Simulation summary

crystal & case & method & remark & result \\
\hline
bare W(110) & Ti atom (in Cl2Ti; bonded to 2 Cl, and to 4 W of the surface) of the adsorbed product of the step TiCl3* → TiCl2* + Cl* (earlier: TiCl4 dissociates at its bond to Cl), coverage 0.88 per nm² & PBEsol ΔSCF on r2SCAN+rVV10 geometries & its lab check passed, but had no case like this; its calibration, in a metal, may not carry over; the product may have lower forms; less sure for a transition metal in a compound & BE(Ti 2p3/2) relative to the Fermi edge with single-line experimental calibration 453.95 eV \\
hydroxylated anatase TiO2(001) surface (4.7 terminal OH/nm²) & Ti atom (in Br2Ti; bonded to 2 Br, and to 2 O of the surface) of the adsorbed product of the step O-H* + O-TiBr3* → (O)2TiBr2* + HBr (earlier: TiBr4 binds at O-H and loses Br as HBr), coverage 0.78 × 10¹⁴ cm⁻² & HSE06 ΔSCF on r2SCAN+rVV10 geometries & its lab check passed, but had no case like this; the real surface's full reconstruction is left out; its calibration, in a metal, may not carry over; the product may have lower forms; less sure for a transition metal in a compound & Ti 2p3/2 binding energy (referenced to the vacuum level of the adsorbate-free surface, calibrated to one measured line) 462.98 eV \\
pristine Ti(0001) & surface Ti atom (bonded to H and 9 Ti, and to O of the adsorbate; 0.1 Å above the adsorbate-free surface's top heavy atom; one of 2 alike) beside reacted EtOH (split into C2H5O (on Ti) and H (on Ti)), coverage 0.84 × 10¹⁴ cm⁻² & RPBE ΔSCF on r2SCAN+rVV10 geometries & its lab check passed, but had no case like this; other products may be lower & BE(Ti 2p3/2) relative to the Fermi edge with single-line experimental calibration 453.92 eV; Ti 2p3/2 core-level shift with respect to the substrate line 0.18 eV \\
clean (100)-oriented TiN surface & surface Ti atom (bonded to 5 N, and to O of the adsorbate; 0.1 Å above the adsorbate-free surface's top heavy atom) beside reacted SOCl2 (split into OS (on Ti) and 2 × Cl (on Ti)), coverage 0.86 × 10¹⁴ cm⁻² & r2SCAN ΔSCF on r2SCAN+rVV10 geometries & its lab check passed, but had no case like this; its calibration, in a metal, may not carry over; other products may be lower & BE(Ti 2p3/2) relative to the Fermi edge with single-line experimental calibration 455.38 eV \\
monoclinic HfO2(001) between TiN(111) electrodes & Ti atom (bonded to 1 H at 1.95 Å, 3 N at 2.03 to 2.10 Å and 1 O at 2.21 Å; bonded to the added H; in the electrode's outer plane) at interstitial H (0.9 Å outside the electrode's outer plane) in a stack & PBEsol ΔSCF on r2SCAN geometries & atoms' shifts narrowly missed their lab check; one small model of the interface & Ti 2p3/2 CEBE (zero at EF, scale calibrated to one measured line) 455.11 eV; Ti 2p BE shift vs. the mean BE inside the defect-free electrode -0.53 eV; initial-state contribution to the Ti 2p core-level shift relative to the mean line position inside the electrode without the defect -0.40 eV; screening contribution to the Ti 2p binding-energy shift, referenced to the average inside the electrode of the defect-free stack -0.13 eV \\
adsorbate-free wurtzite-type ZnO(10-10) & Ti atom (in Cl2Ti; bonded to 2 Cl, and to 4 O of the surface) of the adsorbed product of the step TiCl3* → TiCl2* + Cl* (earlier: TiCl4 dissociates at its bond to Cl), coverage 0.75 × 10¹⁴ cm⁻² & HSE06 ΔSCF on r2SCAN+rVV10 geometries & its lab check passed, but had no case like this; its calibration, in a metal, may not carry over; the product may have lower forms; less sure, as electrons probably drifted into a level that the hole pulls down; less sure for a transition metal in a compound & Ti 2p3/2 binding energy (referenced to the vacuum level of the adsorbate-free surface, calibrated to one measured line) 463.01 eV \\
bare C54-TiSi2(001) & surface Ti atom (bonded to 7 Si, and to N of the adsorbate; 0.1 Å below the adsorbate-free surface's top heavy atom) beside intact adsorbed NH, coverage 0.64 per nm² & r2SCAN ΔSCF on r2SCAN+rVV10 geometries & its lab check passed, but had no case like this; the thin slab distorts; the surface is metastable, as it has a lower form; its calibration, in a metal, may not carry over & BE(Ti 2p3/2) relative to the Fermi edge with single-line experimental calibration 453.74 eV \\
clean (-111) face of ZrO2 in the monoclinic phase & Ti atom (in Cl3Ti; bonded to 3 Cl, and to 2 O of the surface) of the adsorbed product of the step TiCl3* → TiCl2* + Cl* (earlier: TiCl4 dissociates at its bond to Cl), coverage 0.75 × 10¹⁴ cm⁻² & HSE06 ΔSCF on r2SCAN+rVV10 geometries & its lab check passed, but had no case like this; its calibration, in a metal, may not carry over; the product may have lower forms; less sure, as electrons probably drifted into a level that the hole pulls down; less sure for a transition metal in a compound & Ti 2p3/2 binding energy (referenced to the vacuum level of the adsorbate-free surface, calibrated to one measured line) 463.04 eV \\